compound; method; remark; log10 of the upper limit to the high-pressure-limit rate constant (s⁻¹) at 200 °C; log10 of the upper limit to the high-pressure-limit rate constant (s⁻¹) at 300 °C; log10 of the upper limit to the high-pressure-limit rate constant (s⁻¹) at 400 °C
gas-phase reaction Ti(NEtMe)(OMe)3 → Ti(OMe)3 + NEtMe; a collision-limit estimate on CCSD(T)//PBE0-D3(BJ); not checked against measurements; -12.0; -6.2; -2.1
gas-phase reaction AsMe2(SiMe3) → AsMe2 + SiMe3; a collision-limit estimate on r²SCAN-D4//PBE0-D3(BJ); not checked against measurements; -9.3; -4.4; -0.9
gas-phase reaction [InCl2(NEtMe)]2 → 2 InCl2(NEtMe); a collision-limit estimate on CCSD(T)//PBE0-D3(BJ); not checked against measurements; -7.7; -2.7; 0.7
the gas-phase reaction GeF(OH)3 → Ge(OH)3 + F; a collision-limit estimate on ωB97M-V//PBE0-D3(BJ); not checked against measurements; -41.4; -31.3; -24.1
gas-phase reaction MoO(OEt)4 → MoO(OEt)3 + OEt; a collision-limit estimate on r²SCAN-D4//PBE0-D3(BJ); not checked against measurements; -10.3; -4.7; -0.8
gas-phase reaction Sb(OSiMe3)3 → Sb(OSiMe3)2 + OSiMe3; a collision-limit estimate on ωB97M-V//PBE0-D3(BJ); not checked against measurements; -23.1; -15.4; -10.0
the gas-phase reaction YCl2(NMe2) → YCl2 + NMe2; a collision-limit estimate on CCSD(T)//PBE0-D3(BJ); not checked against measurements; -22.0; -14.7; -9.7
gas-phase reaction AlEt3(SMe2) → AlEt3 + Me2S; a collision-limit estimate on CCSD(T)//PBE0-D3(BJ); not checked against measurements; 10.3; 11.7; 12.6